{"compound": "lead tin cadmium telluride Pb2SnCdTe4", "space_group": "R3m", "system": "R3m configuration, 30% heteroatomic pairs", "method": "PET-OMAD-S (machine-learned potential)", "Voigt–Reuss–Hill shear modulus [GPa]": 16.75, "Hill-averaged Young's modulus [GPa]": 44.44, "maximum zone-centre vibrational frequency of the computational cell [1/cm]": 129.5, "E − E(R-3m ordering) [meV atom⁻¹]": -0.407, "Poisson's ratio ν_H in the Hill approximation": 0.326, "longitudinal wave velocity of the polycrystalline aggregate [km/s]": 2.901}